* trigonal Bi1 Sb5 Se3 Te6 (space group P3m1): r²SCAN+D3(BJ) a-axis length 4.213 angstrom, cell length c 30.34 angstrom
* tetragonal Co1 Fe1 Ga2 Hf2 Ir2 (space group P-4m2), Al dopant on a Ga site, dopant: Al, 25%: DFT (PBEsol) a-axis length 4.339 angstrom, cell length c 6.127 angstrom, ⟨d⟩ from the doped site to its 8 NNs 2.639 angstrom, volume change per atom -0.006 %
* monoclinic Cu3 Ni8 (space group C2/m): DFT (PBEsol) a-axis length 7.797 angstrom, length of lattice vector b 3.487 angstrom, cell length c 8.897 angstrom, density ρ 9.396 g/cm^3, mean distance to the closest neighbouring atom 2.443 angstrom, interaxial angle β in the conventional cell 105.3 deg
* trigonal Ba2 H1 N1 (space group P-3m1): HSE06 hybrid DFT a-axis length 3.911 angstrom, cell length c 6.947 angstrom, density ρ 5.226 g/cm^3, mean distance to the closest neighbouring atom 2.787 angstrom, shortest interatomic distance 2.719 angstrom
* orthorhombic Al1 Au3 Ni4 (space group Fmmm): r2SCAN meta-GGA a-axis length 5.537 angstrom, length of lattice vector b 5.541 angstrom, cell length c 13.96 angstrom, density ρ 13.22 g/cm^3, mean distance to the closest neighbouring atom 2.598 angstrom, average distance from Ni to its 12 nearest neighbors 2.672 angstrom
* monoclinic Ga3 In1 N2 Sb2 (space group C2), Cd dopant on an In site, 1 out of 4: r2SCAN meta-GGA a-axis length 11.54 angstrom, length of lattice vector b 5.395 angstrom, cell length c 5.544 angstrom, ⟨d⟩ from the doped site to its 2 NNs 2.273 angstrom, volume change per atom -0.136 %
* trigonal In3 Pd2 (space group P-3m1): r2SCAN meta-GGA a-axis length 4.548 angstrom, cell length c 5.573 angstrom; vs expt.: a = 4.535, c = 5.512 Å (D5_13)
* orthorhombic Ag1 Cu2 Ga1 Te4 (space group Amm2): r2SCAN meta-GGA a-axis length 4.260 angstrom, length of lattice vector b 8.629 angstrom, cell length c 11.99 angstrom, density ρ 6.141 g/cm^3, mean distance to the closest neighbouring atom 2.566 angstrom, average distance from Ag to its 4 nearest neighbors 2.713 angstrom
* tetragonal Mn1 Se1 (space group I-4m2), Fe dopant on a Mn site, 1 out of 16: r2SCAN meta-GGA a-axis length 4.152 angstrom, cell length c 5.748 angstrom, ⟨d⟩ from the doped site to its 4 NNs 2.466 angstrom, volume change per atom -0.633 %
* orthorhombic Ge1 O4 Sr2 (space group Fddd): HSE06 hybrid DFT a-axis length 6.579 angstrom, length of lattice vector b 10.50 angstrom, cell length c 13.03 angstrom, density ρ 4.605 g/cm^3, mean distance to the closest neighbouring atom 1.967 angstrom, shortest interatomic distance 1.764 angstrom
* monoclinic ordered GeS0.25Se0.75 (space group Pm), Cl dopant on a S site (site 1 of 2), 1 out of 4: r²SCAN+rVV10 a-axis length 9.047 angstrom, length of lattice vector b 3.747 angstrom, cell length c 11.78 angstrom, ⟨d⟩ from the doped site to its 3 NNs 2.806 angstrom, volume change per atom -0.315 %
* Co13Au2Ni12 (space group I4/mmm), far pair: r2SCAN meta-GGA a-axis length 7.495 angstrom, cell length c 10.73 angstrom, shortest Au···Au pair distance d_min 3.524 angstrom
* orthorhombic ordered Ga0.125Al0.875As (space group Amm2), Si dopant on an Al site (site 4 of 4), 1 out of 21: r2SCAN meta-GGA a-axis length 4.016 angstrom, length of lattice vector b 16.02 angstrom, cell length c 11.32 angstrom, ⟨d⟩ from the doped site to its 4 NNs 2.399 angstrom, volume change per atom -0.464 %
* cubic Al1 Ga1 Pd1 Ru1 (space group F-43m), Zn dopant on a Ga site, 1 out of 8: r2SCAN meta-GGA a-axis length 6.022 angstrom, ⟨d⟩ from the doped site to its 8 NNs 2.626 angstrom, volume change per atom -0.239 %
* trigonal Pd2 Se3 Sn1 (space group P-3): r2SCAN meta-GGA a-axis length 7.588 angstrom, cell length c 5.111 angstrom
* BaSrMgPd (space group R3m): r2SCAN meta-GGA a-axis length 4.621 angstrom, cell length c 25.12 angstrom
* tetragonal Cu2 Ga1 Ge1 La1 (space group P4/nmm), Al dopant on a Ga site, dopant: Al, 25%: r2SCAN meta-GGA a-axis length 4.214 angstrom, cell length c 10.21 angstrom, ⟨d⟩ from the doped site to its 4 NNs 2.498 angstrom, volume change per atom 0.172 %
* Cu3Nb2O8 (space group P-1), Be substituting for Cu (site 1 of 2), 1 in 6: r2SCAN meta-GGA (remark: not the ground state) a-axis length 5.145 angstrom, length of lattice vector b 5.420 angstrom, cell length c 5.991 angstrom, ⟨d⟩ from the doped site to its 4 NNs 1.744 angstrom, volume change per atom -2.485 %
* monoclinic Nb7 Ta2 (space group C2/m): r2SCAN meta-GGA a-axis length 13.67 angstrom, length of lattice vector b 4.676 angstrom, cell length c 5.462 angstrom
* orthorhombic Ga4 Pt1 Sr2 Zn3 (space group C222): r2SCAN meta-GGA a-axis length 6.126 angstrom, length of lattice vector b 6.137 angstrom, cell length c 10.66 angstrom
* CdZnSeTe (space group I212121), Bi substituting for Se (site 2 of 2), 1 in 8: r2SCAN meta-GGA a-axis length 6.083 angstrom, length of lattice vector b 6.067 angstrom, cell length c 25.18 angstrom, ⟨d⟩ from the doped site to its 4 NNs 2.762 angstrom, volume change per atom 1.597 %
* trigonal Al3 Cr1 Ge2 Hf3 (space group P31m): DFT (PBEsol) a-axis length 6.557 angstrom, cell length c 4.015 angstrom
* monoclinic Cu2 Ni1 Ti1 (space group P21/m): r2SCAN meta-GGA a-axis length 5.099 angstrom, length of lattice vector b 3.770 angstrom, cell length c 5.547 angstrom, density ρ 7.842 g/cm^3, mean distance to the closest neighbouring atom 2.462 angstrom, interaxial angle β in the conventional cell 111.9 deg
* Co3Si (space group P63/mmc), As substituting for Co, 1 in 18: r2SCAN meta-GGA a-axis length 4.925 angstrom, cell length c 3.949 angstrom, ⟨d⟩ from the doped site to its 12 NNs 2.480 angstrom, volume change per atom 1.914 %